Calculated properties

Crystal	Symmetry	Case	Method	Remark	Result
B1 CdS	-	conduction electrons	r²SCAN + SOC	The undoped crystal's own electrons and holes change the coefficient by 10 μV/K or more up to 10¹⁸ per cm³ at 600 K and up to 10¹⁹ at 900 K, and the second set's often at heavier doping and lower temperature too. Those values hang on the gap, and on giving electrons and holes the same relaxation time. r2SCAN usually makes a gap too narrow. HSE06 gives these bands a gap of 1.23 eV	Seebeck coefficient α for a doping density of 1e+18/cm³ at 900 K -165 μV K⁻¹; Seebeck coefficient α for a doping density of 1e+19/cm³ at 900 K -315 μV K⁻¹; Seebeck coefficient α for a doping density of 1e+20/cm³ at 900 K -168 μV K⁻¹
ordered Cd$_{0.5}$Zn$_{0.5}$O	Pmn2$_{1}$	hole carriers	r²SCAN + SOC	The undoped crystal's own electrons and holes change the coefficient by 10 μV/K or more up to 10¹⁹ per cm³ at 600 K and up to 10²⁰ at 900 K, and the second set's often at heavier doping and lower temperature too. Those values, of which some even have their sign reversed, hang on the gap, and on giving electrons and holes the same relaxation time. r2SCAN usually makes a gap too narrow. HSE06 gives these bands a gap of 1.47 eV	Seebeck coefficient α for a doping density of 1e+18/cm³ at 900 K -157 μV K⁻¹; Seebeck coefficient α for a doping density of 1e+19/cm³ at 900 K -43 μV K⁻¹; Seebeck coefficient α for a doping density of 1e+20/cm³ at 900 K 373 μV K⁻¹; Seebeck coefficient α for a doping density of 1e+21/cm³ at 900 K 220 μV K⁻¹
TiP2S6	Fdd2	electrons	r²SCAN + SOC	The undoped crystal's own electrons and holes change the coefficient by 10 μV/K or more up to 10¹⁸ per cm³ at 900 K, and the second set's often at heavier doping and lower temperature too. Those values hang on the gap, and on giving electrons and holes the same relaxation time. r2SCAN usually makes a gap too narrow. HSE06 gives these bands a gap of 2.37 eV	Seebeck coefficient α for a doping density of 1e+18/cm³ at 900 K -777 μV K⁻¹; Seebeck coefficient α for a doping density of 1e+19/cm³ at 900 K -592 μV K⁻¹; Seebeck coefficient α for a doping density of 1e+20/cm³ at 900 K -394 μV K⁻¹; Seebeck coefficient α for a doping density of 1e+21/cm³ at 900 K -193 μV K⁻¹
BeHg$_{3}$S$_{4}$	I$\bar{4}$2m	conduction electrons	r²SCAN + SOC	The undoped crystal's own electrons and holes change the coefficient by 10 μV/K or more up to 10¹⁸ per cm³ at 900 K, and the second set's often at heavier doping and lower temperature too. Those values hang on the gap, and on giving electrons and holes the same relaxation time. r2SCAN usually makes a gap too narrow. HSE06 gives these bands a gap of 1.38 eV	Seebeck coefficient α for a doping density of 1e+18/cm³ at 900 K -352 μV K⁻¹; Seebeck coefficient α for a doping density of 1e+19/cm³ at 900 K -191 μV K⁻¹; Seebeck coefficient α for a doping density of 1e+20/cm³ at 900 K -72 μV K⁻¹